Simulation summary

rock salt SrPo
functional: DD-r2SCANH with spin-orbit coupling
computed band gap: 1.96 eV